{"compound": "AlIn3SnO8", "space_group": "No. 8", "method": "DFT-r2SCAN", "energy of formation [eV per atom]": -2.05}
{"compound": "BaTiIrGa", "space_group": "No. 216", "method": "DFT-r2SCAN", "energy of formation [eV per atom]": 0.09}
{"compound": "HfTi3N4Br4", "space_group": "No. 6", "method": "HSE06+D3(BJ)", "energy of formation [eV per atom]": -1.68}
{"compound": "CsInMo2O8", "space_group": "No. 164", "method": "DFT-r2SCAN", "energy of formation [eV per atom]": -2.15}
{"compound": "Mg2LaSc3Zr2O2", "space_group": "No. 69", "method": "DFT-PBEsol", "energy of formation [eV per atom]": -1.19}
{"compound": "RbNaI2O6", "space_group": "No. 6", "method": "SevenNet-0 (machine-learned potential)", "energy of formation [eV per atom]": -0.97}
{"compound": "ZrSn2S5Se", "space_group": "No. 156", "method": "HSE06+D3(BJ)", "energy of formation [eV per atom]": -0.96}
{"compound": "Cd3ZnS3Se", "space_group": "No. 160", "method": "DFT-PBEsol", "energy of formation [eV per atom]": -0.65}